Computed values

According to transition-state theory on r2SCAN+rVV10 (no better than guessing on published processes), the initial uptake of bis(ethylcyclopentadienyl)ruthenium after the inhibitor butanal (100 Pa; a full layer wherever it stays) on clean Ru(0001) vs. methylated amorphous SiO$_{2}$ as a proxy for SiOCH, with Si-CH$_{3}$ and OH densities of 2.8 and 1.4 nm⁻² (precursor at 10 Pa) (remark: this method missed its lab check on sticking probabilities; first steps on ideal surfaces, not a film's selectivity; one patch of a glass that a learned potential made; the limits are for a further step that takes 1 s or no time; the slab may have a lower form; this approach missed its lab check on selectivity; uptake on Ru(0001) is rough; uptake on SiOCH may be too high) has a lower limit of the common logarithm of the Ru(0001)-to-SiOCH uptake-rate ratio at 150 °C of 6.4 and an upper limit of log10(R_Ru(0001)/R_SiOCH) for uptake at 150 °C of 10.4.